Calculated properties

At the r2SCAN level, interstitial Cu in ferroelectric LiNbO3 (R3c) (remark: the guest may have taken a host atom's site) shows a net atomic charge of Cu from Bader analysis, defect charge state +4 of 1.52 e, a net atomic charge of Cu from Bader analysis, defect charge state +3 of 1.48 e, a net atomic charge of Cu from Bader analysis, defect charge state +2 of 1.26 e and a net atomic charge of Cu from Bader analysis, defect charge state +1 of 0.85 e.